Calculated properties

We ran PBEsol on SnTaBa2O6 (space group P4/mmm, no. 123) (+3% biaxial strain in the (001) plane) (remark: doubtful) and found that its density of states within about 0.4 eV of the Fermi level is 0.174 states/eV per atom and its energy relative to the unstrained cell is 25.23 meV/atom. When ordered SnS0.5Se1.5 (space group P-6m2, no. 187) is calculated with LDA (remark: doubtful: it relaxed to a cell whose proportions differ from the given one's by over 8%), the density of states within about 0.4 eV of the Fermi level is 0.451 states/eV per atom.